{"compound": "α-cristobalite SiO2(101) with 4.9 single silanols per nm²", "system": "reaction O-Sb(NMe2)2* + H → O-Sb(NMe2)(NMeCH2)* + H2 (hydrogen abstraction by a radical; following O-H* + Sb(NMe2)3 → O-Sb(NMe2)2* + HNMe2; the grafted Sb is bonded to one O of the surface), 1.63 nm² cell", "method": "transition-state theory on RPBE//r2SCAN+rVV10", "remark": "not checked against measurements", "log10 r (r in s⁻¹ per free site), from the gas phase at 1 Torr and 100 °C": 5.7, "log10 r (r in s⁻¹ per free site), from the gas phase at 1 Torr and 200 °C": 5.5, "log10 r (r in s⁻¹ per free site), from the gas phase at 1 Torr and 300 °C": 5.5, "log10 r (r in s⁻¹ per free site), from the gas phase at 1 Torr and 400 °C": 5.4}
{"compound": "AbC AbC-stacked parallel MgCl₂-on-ZrS₂ heterobilayer", "system": "sites lettered from the bottom, anions in capitals, strained to a common lattice", "method": "r2SCAN+rVV10", "remark": "not checked against measurements", "van der Waals gap (distance between facing atomic planes) [Å]": 3.081, "dipole potential step (upper vacuum relative to lower vacuum) [mV]": 93.1, "interlayer shear phonon frequency with the layers treated as rigid [cm^-1]": 20.3, "rigid-layer breathing mode frequency [cm^-1]": 41.1, "transferred electron density Δn (bottom layer → top layer) [×10¹² cm⁻²]": -2.29}
{"compound": "gas-phase abstraction from Sn(CH₃)₄ by atomic oxygen to form Sn(CH₂)(CH₃)₃ and OH", "method": "ωB97X-D3(BJ)", "S(TS) − S(separated reactants) at 298 K and 1 bar on the triplet path [J/(mol K)]": -100.1, "ΔZPE‡ relative to separated reactants (triplet path) [kJ mol⁻¹]": -15.7}
{"compound": "chlorinated m-HfO₂(1̄11) with 9.2 Cl/nm²", "system": "ligand transfer Cl* + Htfac → tfac* + HCl (tfac = trifluoroacetylacetonate), which hands tfac to a top Hf atom (originally bonded to 4 O and 3 Cl), 1.31 nm² cell", "method": "HSE06-D3(BJ)//r2SCAN+rVV10", "remark": "r2SCAN+rVV10 missed its lab check on barriers; a far lower form of the product probably exists; a higher saddle may lie on the way; a lower path may exist; includes the strain of a crowded layer", "backward barrier from the adsorbed product state [eV]": 0.75}
{"compound": "adsorbate-free W(110)", "system": "C atom (in C6H6N; bonded to H and 2 C, and to W of the surface; C-C 1.46 to 1.47 Å, C-surface W 2.18 Å; one of 3 alike) of the adsorbed product of the step aniline → NHPh* + H* (aniline dissociates at a bond to H), coverage 0.88 per nm²", "method": "RPBE ΔSCF on r2SCAN+rVV10 geometries", "remark": "not checked against measurements; the product may have lower forms", "core-level C 1s binding-energy shift (relative to C bonded to H and 2 C in gaseous aniline, C-C 1.39 to 1.40 Å, after adding the adsorbate-free surface's work function) [eV]": -1.13}
{"compound": "zinc blende GaN with Ca on 18.8% of the cation sites and compensating vacancies on 6.25% of the N sites", "system": "stress-free, one quasi-random Ga39Ca9N45 cell", "method": "HSE06 on r2SCAN+rVV10 geometries", "remark": "this method missed its lab check", "calculated band gap (counting any defect levels) [eV]": 1.73}
{"compound": "Pca2₁ HfO₂ with 12.5% Al on cation sites, compensated by vacancies on 3.12% of O sites", "system": "(001) film at 0% biaxial strain, one quasi-random Hf28Al4O62 cell, uniform polarization reversal with the polar and spacer layers swapping roles", "method": "DFT (PBEsol)", "remark": "not checked against measurements; a more distorted form of the stress-free polar phase is lower", "ferroelectric switching barrier [meV per formula unit]": 16.0, "energy of the switched state referenced to the as-built state, dopants staying on the same sites [meV per formula unit]": -21.3, "switched charge density along c divided by two (P_s) [μC/cm2]": 31.6}
{"compound": "the gas-phase abstraction Ir(EtCp)(CO)2 + Cl → Ir(cyclo[C(CH2CH2)CHCHCHCH])(CO)2 + HCl", "method": "PW6B95-D3(BJ)//ωB97X-D3(BJ)", "remark": "the same calculation in ωB97M-V missed its lab check on activation energies; the saddle lies below the separated products", "H(TS) − H(separated reactants) at 298 K on the doublet (S = 1/2) surface [kJ mol⁻¹]": -24.2}
{"compound": "silicon", "system": "germanium-indium pair (GeSi–InSi), net spin 1 μB at charge 0 and 0 μB at charge -1", "method": "HSE06 hybrid DFT", "remark": "such values missed their lab check", "effective phonon energy ħΩ in charge state 0, along the 0/-1 configuration coordinate [meV]": 22, "E(q = -1, R_eq of q = 0) − E(q = -1, R_eq of q = -1) [eV]": 0.14, "HR factor, q = -1, starting at the q = 0 geometry": 5.1, "effective phonon energy ħΩ in charge state -1, along the 0/-1 configuration coordinate [meV]": 28, "emission linewidth at 0 K for electron capture by the 0 charge state [eV]": 0.15}
{"compound": "adsorbed Au monomer on Rh(111) stretched biaxially by 1.5%", "method": "DFT (PBEsol)", "remark": "the same calculation in r2SCAN+rVV10 missed its lab check on metal adatoms", "energy of adsorption from the free atom (negative for stable adsorption) [eV]": -3.412}
{"compound": "Os adatom on Ir(100)", "method": "r2SCAN+rVV10", "remark": "this method missed its lab check on metal adatoms", "energy of adsorption from the free atom (negative for stable adsorption) [eV]": -7.176}
{"compound": "thermal ALD of CoSi₂ on Si-terminated CoSi₂(111) using Co(Me-amd)2 followed by SiH₂I₂", "system": "doses: 10 Pa for 2 s then 100 Pa for 10 s, with 5 s purges, Me-amd: N,N'-dimethylacetamidinate", "method": "a mean-field microkinetic model on rev-vdW-DF2 (worse than guessing on published processes)", "remark": "this model missed its lab check; growth from the precursor alone may be false; the precursor already loosens a ligand as it lands; the model has no sink for the precursor's carbon, so any that stays limits growth; no growth of CoSi2, with solid C favoured; that may be false, as this functional puts deposition too far uphill; not yet steady", "net Co growth per cycle at 200 °C [atoms/nm²]": 0.10, "net Si growth per cycle at 200 °C [atoms/nm²]": 0.011}